crystal & system & functional & remark & coverage-induced shift of the transition-state energy from its clean-surface value, both relative to the gas phase [eV] \\
\hline
reaction Ru(Me-amd)2(CO)2* → Ru(CH3NC(CH3)NCH2)(Me-amd)(CO)2* + H* on Ru(10-15) precovered with 5.9 Si per nm² & 1.69 nm² cell, Me-amd: N,N'-dimethylacetamidinate & RPBE//rev-vdW-DF2 & it binds differently on the clean surface & 2.03 \\
elementary step CH3CH(CH3)OH(ads) → CH3CH(CH3)O(ads) + H(ads) on Mo(110) at a toluene precoverage of 1.1 nm⁻² & cell cross-section 1.75 nm^2 & RPBE//rev-vdW-DF2 & the clean surface's cell may differ in width & 0.12 \\
surface reaction CH(ad) → C(ad) + H(ad) on Ir(111) with coadsorbed oxygen at 9.7 atoms/nm² & cell cross-section 1.03 nm^2 & optB88-vdW//rev-vdW-DF2 & the same calculation in rev-vdW-DF2 missed its lab check on clean surfaces' barriers; the barrier may be too high, as the path starts above the reactants' lowest state; the layer rearranges into a higher form than its reference, and a lower one may exist; the search may have missed a lower arrangement of the layer & 1.67 \\